{"formula": "niobium oxytrifluoride (NbOF3)", "sg": "Aem2", "case": "at 300 K", "xc": "r2SCAN+rVV10", "κL along a in a single 100 nm grain [W m⁻¹ K⁻¹]": 4.0, "lattice thermal conductivity along the b axis within a single 100 nm grain [W m⁻¹ K⁻¹]": 1.3, "κL ∥ c (within one 100 nm grain) [W m⁻¹ K⁻¹]": 5.6}
{"formula": "Cu2 Ge1 Hg1 S3 Te1", "sg": "Cm", "case": "at 300 K", "xc": "r²SCAN", "lattice thermal conductivity κL in the a direction [W m⁻¹ K⁻¹]": 1.3, "lattice thermal conductivity κl in the b direction [W m⁻¹ K⁻¹]": 1.3, "κL along c [W m⁻¹ K⁻¹]": 1.1}
{"formula": "Ag2 Cd1 Se2 Sn1 Te2", "sg": "Fmm2", "xc": "r2SCAN+rVV10", "theoretical band gap Eg [eV]": 0.0}
{"formula": "Ag2 Cd1 Ge1 Se3 Te1", "sg": "Cm", "case": "conduction-band electrons", "xc": "r2SCAN+SOC", "remark": "The undoped crystal's own electrons and holes change the coefficient by 10 μV/K or more up to 10¹⁸ per cm³ at 600 K and up to 10¹⁹ at 900 K, and the second set's often at heavier doping and lower temperature too. Those values hang on the gap, and on giving electrons and holes the same relaxation time. r2SCAN usually makes a gap too narrow. HSE06 gives these bands a gap of 0.65 eV", "S at carrier concentration 1e+18 cm⁻³ and T = 600 K [uV/K]": -128, "S at carrier concentration 1e+19 cm⁻³ and T = 600 K [uV/K]": -109, "S at carrier concentration 1e+20 cm⁻³ and T = 600 K [uV/K]": -65}
{"formula": "Cu2 Mg1 Se4 Ti1", "sg": "I-42m", "case": "holes", "xc": "r2SCAN+SOC", "remark": "The undoped crystal's own electrons and holes change the coefficient by 10 μV/K or more up to 10¹⁸ per cm³ at 600 K and up to 10¹⁹ at 900 K, and the second set's often at heavier doping and lower temperature too. Those values hang on the gap, and on giving electrons and holes the same relaxation time. r2SCAN usually makes a gap too narrow. HSE06 gives these bands a gap of 1.71 eV", "S at carrier concentration 1e+18 cm⁻³ and T = 900 K [uV/K]": 74, "S at carrier concentration 1e+19 cm⁻³ and T = 900 K [uV/K]": 522, "S at carrier concentration 1e+20 cm⁻³ and T = 900 K [uV/K]": 418, "S at carrier concentration 1e+21 cm⁻³ and T = 900 K [uV/K]": 221}
{"formula": "Ag1 Ba1 S3 Y1", "sg": "Cmcm", "case": "at 600 K", "xc": "r²SCAN", "frequency ω at which the normalized cumulative κL of 100 nm grains reaches 50% [cm⁻¹]": 57, "frequency ω at which the normalized cumulative κL of 100 nm grains reaches 90% [cm⁻¹]": 143}
{"formula": "Ge1 In2 S4", "sg": "Pnma", "xc": "r²SCAN", "√⟨u²⟩ per Cartesian component for In at 298 K [Å]": 0.114, "√⟨u²⟩ per Cartesian component for Ge at 298 K [Å]": 0.121, "√⟨u²⟩ per Cartesian component for S at 298 K [Å]": 0.109}
{"formula": "H2 Li2 Pt1", "sg": "Immm", "xc": "HSE06+SOC", "intrinsic a-axis conductivity per unit relaxation time (σa/τ) at room temperature [×10¹⁸ per Ω m s]": 590, "intrinsic a-axis conductivity per unit relaxation time (σa/τ) at T = 600 K [×10¹⁸ per Ω m s]": 580, "intrinsic a-axis conductivity per unit relaxation time (σa/τ) at T = 900 K [×10¹⁸ per Ω m s]": 570, "undoped electrical conductivity over relaxation time along the b axis at room temperature [×10¹⁸ per Ω m s]": 500, "undoped electrical conductivity over relaxation time along the b axis at 600 K [×10¹⁸ per Ω m s]": 500, "undoped electrical conductivity over relaxation time along the b axis at 900 K [×10¹⁸ per Ω m s]": 510}